DFT results

HSE06 predicts that tin replacing indium (Sn(In)) in In2AlSb3 [No. 8] (1-in-10 replacement) has a calculated largest spacing between adjacent energy levels near the Fermi level of 0.560 eV and a calculated HOMO-LUMO gap of 0.000 eV.